Simulation summary

Compound	System	Functional	Remark	C 1s ΔBE due to the defect (initial state, single atom, r = 0.0 Å from the defect centre) [eV]	Defect-induced Si 2p XPS binding energy shift in the initial-state approximation, averaged over 3 atoms located 2.0 Å from the center of the defect [eV]	Defect-induced C 1s XPS binding energy shift in the initial-state approximation, averaged over 3 atoms located 2.6 Å from the center of the defect [eV]	Defect-induced O 1s XPS binding energy shift in the initial-state approximation, averaged over 2 atoms located 3.2 Å from the center of the defect [eV]	Initial-state O 1s core-level shift (CLS) in binding energy due to the defect for a single atom at 3.6 Å from its centre (lower in value of 2 inequivalent sites there) [eV]	Initial-state ΔBE(O 1s) due to the defect (avg. of 2 atoms, higher ΔBE of 2 site types 3.6 Å from defect center) [eV]
polar-face SiO2/4H-SiC interface model 4	C dangling bond (backed by three Si, a C adatom on the hollow site) (charge 0; spin moment 1 μB; 0.4 Å into the amorphous SiO2 from the interface at the Si face (0001) of 4H-SiC; nearest its centre are C at 0.0 Å, Si at 2.0 Å and Si at 2.0 Å) in a stack	PBEsol on HSE06 geometries	atoms' shifts narrowly missed their lab check; one small model of the interface	0.65	0.01	0.13	-0.07	-0.15	-0.06